First-principles data

Calculations on V3InSb5 [P6/mmm] with r²SCAN+rVV10 yield an unscreened free-carrier plasma energy ħω_p of 2.68 eV, an energy of the lowest plasmon mode of 15.55 eV, a fraction of incident sunlight absorbed by an opaque specimen of 47 %, a luminous transmittance of a 10 nm thick film of 26 % and a mean interband ε″ (800–2500 nm) of 32.
Calculations on Sc2Pd3Cu [P-3m1] with r2SCAN yield an unscreened free-carrier plasma energy ħω_p of 4.61 eV, an energy of the lowest plasmon mode of 10.36 eV, a negative of the ratio of the real to the imaginary part of the permittivity at 633 nm of 0.10, a fraction of incident sunlight absorbed by an opaque specimen of 38 %, a luminous transmittance of a 10 nm thick film of 40 % and a spectral width of the hyperbolic regime of 0.00 eV.
Calculations on PdAu5Zn2 [Pbam] with r2SCAN yield an unscreened free-carrier plasma energy ħω_p of 5.50 eV, a minimum unscreened ħω_p over polarizations of 5.17 eV, a negative of the ratio of the real to the imaginary part of the permittivity at 633 nm of 0.80, a fraction of incident sunlight absorbed by an opaque specimen of 30 %, a luminous transmittance of a 10 nm thick film of 32 % and a spectral width of the hyperbolic regime of 0.00 eV.
With r2SCAN, we obtain for Pd2TaGa [P4/mmm] an unscreened free-carrier plasma energy ħω_p of 6.12 eV, a minimum unscreened ħω_p over polarizations of 5.64 eV, an energy of the lowest plasmon mode of 12.55 eV, a negative of the ratio of the real to the imaginary part of the permittivity at 633 nm of 0.39, a fraction of incident sunlight absorbed by an opaque specimen of 37 % and a luminous transmittance of a 10 nm thick film of 35 %.